Computed values

According to r²SCAN, interstitial Na (Na_i) diffusion in Ti2AlN (P6_3/mmc, #194) has a magnetic moment of the sodium atom in the minimum-energy configuration of 0 Bohr magnetons, a ground-state relaxation volume of 17.3 Å3, a d_min(Na-Al) in the lowest-energy configuration of 2.34 angstrom and a d_min(Na-Ti) in the lowest-energy configuration of 2.49 angstrom.